Computed values

bare rutile TiO2(110), ordered monolayer of the thiol C8H18S (R-SH → RS* + H*, R = octyl, H* on a surface anion), 2.61 molecules per nm², 1 per cell; rev-vdW-DF2 (remark: sensitive to the slab's thickness); number of gauche dihedrals in the tail chains: 0 per cell; ⟨N_bonds⟩ (molecule–surface): 1 per molecule; S–Ti adsorption bond length (S of the molecule, Ti of the surface): 2.41 Å
one F atom replacing one O atom in a-InGaZnO4 cooled at a rate of 3 K ps⁻¹, mean over sites; HISS (remark: a learned potential made the glass; not checked against measurements); reaction energy ΔE for V_O (charge 0) + ½F2 → filled site (charge +1) with E_F at the conduction band minimum (negative if favourable): -4.44 eV; reaction energy ΔE for V_O (charge +2) + ½F2 → filled site (charge +1) with E_F at the conduction band minimum (negative if favourable): -5.37 eV